DFT results

amorphous InGaZnO4 quenched at 3 K/ps, O atom (bonded to 2 In and 2 Zn; 3.95 Å from the defect) at interstitial H (charge +1; as a hydroxyl; nearest metals In at 2.3 Å, Zn at 2.4 Å, Zn at 2.4 Å, Ga at 2.7 Å and In at 2.8 Å) by LAK on r2SCAN geometries (remark: such values missed their lab check; a learned potential made the glass; includes a lasting rearrangement of the glass) -> C_Q (e²qQ/h) of ¹⁷O -2.07 MHz